At the PBE level, Na6O2BrI [P4/mmm, #123] (+1% biaxial strain in the (100) plane, other dimensions held) shows an electron effective mass of 0.29 m_e.
At the WC level, ordered Cd0.75Zn0.25Se [P3m1, #156] shows an electron effective mass of 0.07 m_e.
According to GFN1-xTB (tight binding), SnGeSi4N8 [Pm, #6] (-1.2% uniaxial strain along [100]) has an electron effective mass of 1.54 m_e.
According to PBE, Sr2SiN2Cl2 [C2/m, #12] has an electron effective mass of 0.46 m_e.
At the PBE+D3(BJ) level, Li5AsO [F-43m] shows an electron effective mass of 0.08 m_e.
At the GLLB-SC level, tetragonal BaO2 [I4/mmm] (+2% uniaxial strain along [100], other dimensions held) shows an electron effective mass of 0.57 m_e.
According to PBE, ScLuAl2O6 [I-42m, #121] has an electron effective mass of 1.17 m_e.
According to WC, cubic perovskite PbTiO3 (at 8 GPa) (remark: doubtful) has an electron effective mass of 0.63 m_e.
At the PBE level, a sheet of GeSe (+1.5% biaxial strain in its plane) shows an electron effective mass of 0.22 m_e.
At the GFN1-xTB (tight binding) level, 2H-WSe2 (+2% uniaxial strain along [1-100], other dimensions held) (remark: doubtful) shows an electron effective mass of 0.65 m_e.
According to PBEsol, Sn3GeSi2N8 [Pm, #6] (at 6 GPa) has an electron effective mass of 0.27 m_e.
At the PBEsol level, stephanite (Ag5SbS4) (+2% biaxial strain in the (010) plane, other dimensions held) shows an electron effective mass of 0.17 m_e.
According to PBE+D3, SrLaGaO4 [I4mm, #107] (+0.75% biaxial strain in the (110) plane) has an electron effective mass of 0.71 m_e.
According to PBEsol, RbMnSb [P4/nmm, #129] (remark: doubtful) has an electron effective mass of 1.50 m_e.
According to PBE, Sc2AlBN4 [Pm] (remark: doubtful: the gap is so narrow that the bands may be inverted) has an electron effective mass of 0.53 m_e.
At the GLLB-SC level, K2AgAlCl6 [Fm-3m, #225] (+1.6% biaxial strain in the (001) plane) shows an electron effective mass of 0.36 m_e.